Computed values

With HSE03, we obtain for the (100) surface plane of tetragonal BaMgPtGe₂ (I4̄m2) (film thickness 4.4 Å) a calculated band gap of 0.00 eV. Calculations on a (110)-oriented film of TaPt (~9 Å thick ({11-22} of the parent hexagonal lattice), outermost Pt replaced by Pd) with SOGGA yield a calculated band gap of 0.00 eV. With HSE06, we obtain for triclinic Ca₂AlCrF₁₀ (P1̄) a calculated band gap of 5.46 eV. With r2SCAN, we obtain for tetragonal Rb₃Mn₂Br₇ (I4/mmm) (remark: not the ground state) a calculated band gap of 2.17 eV. With HISS, we obtain for tetragonal Y₂PdAg (P4/mmm) a calculated band gap of 0.00 eV. Calculations on a sheet of TiP2O6F2 (P-3m1) (2 layers) with mTASK yield a calculated band gap of 3.63 eV. With HSE06, we obtain for a (110)-oriented film of MnCoPtGa (~8 Å thick, outermost Co replaced by Ni) a calculated band gap of 0.00 eV. With r2SCAN, we obtain for monoclinic Mn₂Ta₂O₇ (C2/m) (remark: not the ground state) a calculated band gap of 2.34 eV. With HISS+SOC, we obtain for the (100) surface of CaPtAuAl2 (P4/nmm) (6.4 Å film) a calculated band gap of 0.00 eV. With RS-DDH, we obtain for monoclinic KZrO₃ (C2/m) a calculated band gap of 5.86 eV. With HSE06, we obtain for a (100)-oriented film of GaSb (slab thickness of about 14 Å) a calculated band gap of 0.00 eV. With PBEsol, we obtain for monoclinic ordered CdSn₀.₇₅Ge₀.₂₅As₂ (C2) a calculated band gap of 0.00 eV. With r2SCAN+SOC, we obtain for monoclinic Pt₃Cu₄ (C2/m) a calculated band gap of 0.00 eV. Calculations on the (112̄0) surface plane of trigonal Ti₄CP₂N (P3̄m1) (film thickness 4.7 Å) with HSE06 yield a calculated band gap of 0.00 eV. With PBEsol, we obtain for orthorhombic Sr₂NiRu₃Ge₄ (C222) (remark: doubtful: it relaxed to a cell whose proportions differ from the given one's by over 8%) a calculated band gap of 0.00 eV. Calculations on rhombohedral LaRh₂CoGa₄ (R3̄m) with HSE06 yield a calculated band gap of 0.00 eV.